crystal	space group	case	functional	result
ZrMoSiGe	Pmmm	at 3 GPa	rSCAN	mean density of states in a window of roughly ±0.2 eV centred on EF 0.516 states/eV per atom; Fermi-surface average of vF 5.789 10⁵ m/s
Ni2PdPt3Co2	Pmm2	(100) plane strained biaxially by -3%	optB88-vdW	mean density of states in a window of roughly ±0.2 eV centred on EF 1.508 states/eV per atom; spin polarisation near the Fermi level -66.95 %; largest atomic spin magnetic moment 1.842 μ_B